Crystal & Space group & Theory & 4p orbital population per As atom (occupied states) & Occupied As 4p band center relative to the Fermi level [eV] \\
\hline
HfNiAs & No. 62 & r2SCAN meta-GGA & 3.8 & -5.23 \\